Relaxed structures from a DFT study of N2O adsorbed on Ir(111) precovered with 1.9 (Cp) per nm²

They can include metastable forms and reference structures, such as a clean host or a free molecule. Learned potentials proposed many of the starting structures, and made any amorphous part.

A slab (C15H15Ir150N2O), relaxed in rev-vdW-DF2 with the first 100 atoms held:
183
Lattice="13.643 0 0 -6.8215 11.8152 0 0 0 27.5" pbc="T T F"
Ir 1.364 0.788 6
Ir 4.093 0.788 6
Ir 6.821 0.788 6
Ir 9.55 0.788 6
Ir 12.279 0.788 6
Ir 0 3.151 6
Ir 2.729 3.151 6
Ir 5.457 3.151 6
Ir 8.186 3.151 6
Ir 10.914 3.151 6
Ir -1.364 5.514 6
Ir 1.364 5.514 6
Ir 4.093 5.514 6
Ir 6.822 5.514 6
Ir 9.55 5.514 6
Ir -2.729 7.877 6
Ir 0 7.877 6
Ir 2.729 7.877 6
Ir 5.457 7.877 6
Ir 8.186 7.877 6
Ir -4.093 10.24 6
Ir -1.364 10.24 6
Ir 1.364 10.24 6
Ir 4.093 10.24 6
Ir 6.822 10.24 6
Ir 0 0 8.228
Ir 2.729 0 8.228
Ir 5.457 0 8.228
Ir 8.186 0 8.228
Ir 10.914 0 8.228
Ir -1.364 2.363 8.228
Ir 1.364 2.363 8.228
Ir 4.093 2.363 8.228
Ir 6.822 2.363 8.228
Ir 9.55 2.363 8.228
Ir -2.729 4.726 8.228
Ir 0 4.726 8.228
Ir 2.729 4.726 8.228
Ir 5.457 4.726 8.228
Ir 8.186 4.726 8.228
Ir -4.093 7.089 8.228
Ir -1.364 7.089 8.228
Ir 1.364 7.089 8.228
Ir 4.093 7.089 8.228
Ir 6.821 7.089 8.228
Ir -5.457 9.452 8.228
Ir -2.729 9.452 8.228
Ir 0 9.452 8.228
Ir 2.729 9.452 8.228
Ir 5.457 9.452 8.228
Ir 0 1.575 10.456
Ir 2.729 1.575 10.456
Ir 5.457 1.575 10.456
Ir 8.186 1.575 10.456
Ir 10.914 1.575 10.456
Ir -1.364 3.938 10.456
Ir 1.364 3.938 10.456
Ir 4.093 3.938 10.456
Ir 6.822 3.938 10.456
Ir 9.55 3.938 10.456
Ir -2.729 6.301 10.456
Ir 0 6.301 10.456
Ir 2.729 6.301 10.456
Ir 5.457 6.301 10.456
Ir 8.186 6.301 10.456
Ir -4.093 8.665 10.456
Ir -1.364 8.665 10.456
Ir 1.364 8.665 10.456
Ir 4.093 8.665 10.456
Ir 6.821 8.665 10.456
Ir -5.457 11.027 10.456
Ir -2.729 11.027 10.456
Ir 0 11.027 10.456
Ir 2.729 11.027 10.456
Ir 5.457 11.027 10.456
Ir 1.364 0.788 12.684
Ir 4.093 0.788 12.684
Ir 6.821 0.788 12.684
Ir 9.55 0.788 12.684
Ir 12.279 0.788 12.684
Ir 0 3.151 12.684
Ir 2.729 3.151 12.684
Ir 5.457 3.151 12.684
Ir 8.186 3.151 12.684
Ir 10.914 3.151 12.684
Ir -1.364 5.514 12.684
Ir 1.364 5.514 12.684
Ir 4.093 5.514 12.684
Ir 6.822 5.514 12.684
Ir 9.55 5.514 12.684
Ir -2.729 7.877 12.684
Ir 0 7.877 12.684
Ir 2.729 7.877 12.684
Ir 5.457 7.877 12.684
Ir 8.186 7.877 12.684
Ir -4.093 10.24 12.684
Ir -1.364 10.24 12.684
Ir 1.364 10.24 12.684
Ir 4.093 10.24 12.684
Ir 6.822 10.24 12.684
Ir -0.001 0.001 14.893
Ir 2.728 0.019 14.912
Ir 5.457 0.008 14.904
Ir -1.36 2.381 14.918
Ir 1.376 2.357 14.901
Ir 4.091 2.366 14.912
Ir 6.817 2.361 14.903
Ir 9.554 2.368 14.902
Ir -2.725 4.725 14.912
Ir -0.011 4.72 14.91
Ir 2.74 4.721 14.91
Ir 5.44 4.721 14.918
Ir 8.192 4.722 14.905
Ir -4.073 7.081 14.913
Ir -1.37 7.081 14.899
Ir 1.363 7.101 14.91
Ir 4.092 7.101 14.901
Ir 6.821 7.087 14.893
Ir 0.014 9.438 14.917
Ir 2.728 9.449 14.912
Ir 5.441 9.44 14.912
Ir -5.457 9.452 14.895
Ir -2.726 9.452 14.893
Ir 1.368 11.811 14.902
Ir 4.087 11.811 14.905
Ir 1.352 3.944 17.04
Ir 0.011 6.307 17.044
Ir 2.727 6.288 17.041
Ir 10.919 1.549 17.061
Ir -0.002 1.551 17.067
Ir 5.484 1.56 17.147
Ir 8.185 1.575 17.072
Ir 9.523 3.923 17.147
Ir 6.842 3.954 17.057
Ir 5.481 6.316 17.071
Ir 8.16 6.324 17.055
Ir -4.099 8.681 17.08
Ir -1.386 8.681 17.07
Ir 6.836 8.662 17.079
Ir -5.47 11.013 17.084
Ir -2.734 10.993 17.055
Ir -0.024 11.039 17.054
Ir 5.491 11.039 17.057
Ir 2.726 11.057 17.145
Ir 2.71 1.549 17.271
Ir -1.348 3.913 17.277
Ir 4.102 3.968 17.274
Ir -2.742 6.33 17.27
Ir 1.336 8.661 17.274
Ir 4.124 8.665 17.273
C 4.971 1.86 19.191
C 10.038 4.218 19.194
C 2.721 10.47 19.193
C 3.593 1.283 19.271
C 2.623 2.344 19.313
C 4.771 3.341 19.27
C 3.363 3.638 19.312
C 11.42 3.65 19.275
C -1.262 4.719 19.315
C 10.229 5.7 19.271
C -2.01 6.008 19.314
C 1.994 8.187 19.315
C 3.484 8.199 19.318
C 1.541 9.552 19.272
C 3.912 9.57 19.275
H 3.415 0.283 19.671
H 11.604 2.653 19.679
H 5.541 4 19.675
H 9.456 6.358 19.67
H 0.583 9.886 19.676
H 4.866 9.914 19.675
H 5.745 1.417 19.83
H 1.63 2.248 19.754
H 9.267 3.771 19.833
H 2.939 4.539 19.757
H -0.268 4.636 19.758
H -1.598 6.916 19.755
H 1.427 7.366 19.758
H 4.068 7.393 19.763
H 2.714 11.362 19.831
N 6.787 8.627 21.295
N 7.918 8.73 21.29
O -4.541 8.837 21.285

A slab (C15H15Ir150), relaxed in rev-vdW-DF2 with the first 100 atoms held:
180
Lattice="13.643 0 0 -6.8215 11.8152 0 0 0 27.5" pbc="T T F"
Ir 1.364 0.788 6
Ir 4.093 0.788 6
Ir 6.821 0.788 6
Ir 9.55 0.788 6
Ir 12.279 0.788 6
Ir 0 3.151 6
Ir 2.729 3.151 6
Ir 5.457 3.151 6
Ir 8.186 3.151 6
Ir 10.914 3.151 6
Ir -1.364 5.514 6
Ir 1.364 5.514 6
Ir 4.093 5.514 6
Ir 6.822 5.514 6
Ir 9.55 5.514 6
Ir -2.729 7.877 6
Ir 0 7.877 6
Ir 2.729 7.877 6
Ir 5.457 7.877 6
Ir 8.186 7.877 6
Ir -4.093 10.24 6
Ir -1.364 10.24 6
Ir 1.364 10.24 6
Ir 4.093 10.24 6
Ir 6.822 10.24 6
Ir 0 0 8.228
Ir 2.729 0 8.228
Ir 5.457 0 8.228
Ir 8.186 0 8.228
Ir 10.914 0 8.228
Ir -1.364 2.363 8.228
Ir 1.364 2.363 8.228
Ir 4.093 2.363 8.228
Ir 6.822 2.363 8.228
Ir 9.55 2.363 8.228
Ir -2.729 4.726 8.228
Ir 0 4.726 8.228
Ir 2.729 4.726 8.228
Ir 5.457 4.726 8.228
Ir 8.186 4.726 8.228
Ir -4.093 7.089 8.228
Ir -1.364 7.089 8.228
Ir 1.364 7.089 8.228
Ir 4.093 7.089 8.228
Ir 6.821 7.089 8.228
Ir -5.457 9.452 8.228
Ir -2.729 9.452 8.228
Ir 0 9.452 8.228
Ir 2.729 9.452 8.228
Ir 5.457 9.452 8.228
Ir 0 1.575 10.456
Ir 2.729 1.575 10.456
Ir 5.457 1.575 10.456
Ir 8.186 1.575 10.456
Ir 10.914 1.575 10.456
Ir -1.364 3.938 10.456
Ir 1.364 3.938 10.456
Ir 4.093 3.938 10.456
Ir 6.822 3.938 10.456
Ir 9.55 3.938 10.456
Ir -2.729 6.301 10.456
Ir 0 6.301 10.456
Ir 2.729 6.301 10.456
Ir 5.457 6.301 10.456
Ir 8.186 6.301 10.456
Ir -4.093 8.665 10.456
Ir -1.364 8.665 10.456
Ir 1.364 8.665 10.456
Ir 4.093 8.665 10.456
Ir 6.821 8.665 10.456
Ir -5.457 11.027 10.456
Ir -2.729 11.027 10.456
Ir 0 11.027 10.456
Ir 2.729 11.027 10.456
Ir 5.457 11.027 10.456
Ir 1.364 0.788 12.684
Ir 4.093 0.788 12.684
Ir 6.821 0.788 12.684
Ir 9.55 0.788 12.684
Ir 12.279 0.788 12.684
Ir 0 3.151 12.684
Ir 2.729 3.151 12.684
Ir 5.457 3.151 12.684
Ir 8.186 3.151 12.684
Ir 10.914 3.151 12.684
Ir -1.364 5.514 12.684
Ir 1.364 5.514 12.684
Ir 4.093 5.514 12.684
Ir 6.822 5.514 12.684
Ir 9.55 5.514 12.684
Ir -2.729 7.877 12.684
Ir 0 7.877 12.684
Ir 2.729 7.877 12.684
Ir 5.457 7.877 12.684
Ir 8.186 7.877 12.684
Ir -4.093 10.24 12.684
Ir -1.364 10.24 12.684
Ir 1.364 10.24 12.684
Ir 4.093 10.24 12.684
Ir 6.822 10.24 12.684
Ir 0.008 0.004 14.921
Ir 2.724 0.003 14.921
Ir 5.455 0.018 14.917
Ir 8.188 0.005 14.885
Ir 10.919 0.016 14.916
Ir -1.364 2.362 14.915
Ir 1.364 2.354 14.921
Ir 4.092 2.363 14.915
Ir 6.804 2.355 14.904
Ir 9.568 2.354 14.905
Ir -2.712 4.715 14.904
Ir -0.011 4.715 14.916
Ir 2.742 4.715 14.917
Ir 5.443 4.714 14.903
Ir 8.184 4.727 14.906
Ir -4.095 7.108 14.903
Ir -1.367 7.084 14.886
Ir 1.365 7.085 14.892
Ir 4.101 7.085 14.885
Ir 6.825 7.107 14.903
Ir -2.746 9.445 14.917
Ir 5.474 9.446 14.917
Ir -5.458 9.453 14.915
Ir -0.003 9.454 14.891
Ir 2.733 9.454 14.892
Ir 1.365 3.98 17.041
Ir 6.852 3.956 17.047
Ir 9.52 3.956 17.044
Ir 8.186 6.266 17.047
Ir -2.69 11.006 17.043
Ir 5.423 11.007 17.04
Ir 0.003 1.574 17.139
Ir 2.725 1.575 17.139
Ir 8.184 1.552 17.06
Ir -2.709 6.314 17.06
Ir 0.003 6.331 17.076
Ir 2.727 6.33 17.073
Ir 5.436 6.314 17.067
Ir -1.341 8.653 17.072
Ir 1.363 8.666 17.09
Ir 4.068 8.652 17.073
Ir -5.457 11.03 17.14
Ir 0.021 11.014 17.072
Ir 2.705 11.011 17.076
Ir 5.485 1.553 17.279
Ir 10.883 1.551 17.274
Ir -1.359 3.978 17.273
Ir 4.085 3.977 17.275
Ir -4.059 8.651 17.276
Ir 6.783 8.654 17.275
C -0.504 1.868 19.189
C 3.225 1.867 19.191
C -5.453 10.448 19.191
C 4.605 1.293 19.275
C 11.758 1.295 19.272
C 5.571 2.358 19.313
C 10.792 2.36 19.307
C 3.422 3.349 19.273
C -0.701 3.35 19.27
C 4.829 3.649 19.311
C -2.108 3.651 19.306
C 7.436 8.172 19.311
C 8.925 8.165 19.31
C -4.27 9.533 19.273
C 7 9.541 19.274
H 4.792 0.3 19.687
H 11.569 0.302 19.683
H 9.799 2.273 19.748
H 0.063 4.011 19.683
H 2.659 4.011 19.685
H -2.53 4.555 19.745
H -4.148 7.346 19.749
H 6.861 7.356 19.75
H -3.314 9.86 19.685
H 6.047 9.877 19.684
H 0.258 1.431 19.848
H 2.462 1.429 19.847
H 6.564 2.269 19.754
H 5.251 4.553 19.751
H -5.448 11.326 19.85
